Calculated properties

compound & space group & theory & magnetization M [μ_B/atom] \\
\hline
Y$_2$PdGe$_6$ & C2/m & r2SCAN meta-GGA & 0.0 \\